First-principles data

formula & space group & functional & ε$_2$^inter(0.5 eV) & ε$_2$^inter(0.75 eV) & ε$_2$^inter(1 eV) & ε$_2$^inter(1.25 eV) & ε$_2$^inter(1.5 eV) & ε$_2$^inter(2 eV) \\
\hline
tetragonal Ca$_2$NiSn$_8$ & P4/mmm & r²SCAN & 183 & 109 & 83 & 58 & 39 & 22 \\
tetragonal V$_2$CrNiIr$_2$Al$_2$ & P-4m2 & r²SCAN & 60 & 35 & 23 & 20 & 18 & 22 \\